According to ωB97X-D3(BJ), the formation of In(N(CH3)2)F2 and SiH3F from InF3 and SiH3N(CH3)2 by gas-phase ligand exchange has a In-F distance (reacting bond in the first reactant) of 1.92 Å, a In-F Mayer bond order (reacting bond in the first reactant) of 0.91, a Hirshfeld charge on the In in the first reactant of 0.99 e, a Si-N distance (reacting bond in the second reactant) of 1.72 Å, a Si-N Mayer bond order (reacting bond in the second reactant) of 1.11 and a Hirshfeld charge on the Si in the second reactant of 0.34 e.
According to ωB97X-D3(BJ), the bimolecular gas-phase exchange InF3 + AlH(CH3)2 → InHF2 + Al(CH3)2F has a In-F distance (reacting bond in the first reactant) of 1.92 Å, a In-F Mayer bond order (reacting bond in the first reactant) of 0.91, a Hirshfeld charge on the In in the first reactant of 0.99 e, a Al-H distance (reacting bond in the second reactant) of 1.59 Å, a Al-H Mayer bond order (reacting bond in the second reactant) of 0.94 and a Hirshfeld charge on the Al in the second reactant of 0.55 e.